Simulation summary

Formula & Space group & Method & Result \\
\hline
rhombohedral LaIrP$_2$ & R$\bar{3}$m, no. 166 & r2SCAN & average La Bader charge 1.59 e; average Ir Bader charge -0.30 e; average P Bader charge -0.65 e \\
monoclinic C$_{15}$H$_{11}$BrF$_3$NO$_2$S & P2$_1$, no. 4 & r2SCAN+rVV10 & average F Bader charge -0.68 e \\
orthorhombic K$_2$InI$_3$ & Immm, no. 71 & r2SCAN+rVV10 & average K Bader charge 0.82 e; average In Bader charge 0.63 e; average I Bader charge -0.76 e \\
rhombohedral Sr$_2$NiGa & R3m, no. 160 & r2SCAN+rVV10 & average Sr Bader charge 0.91 e; average Ni Bader charge -1.06 e; average Ga Bader charge -0.76 e \\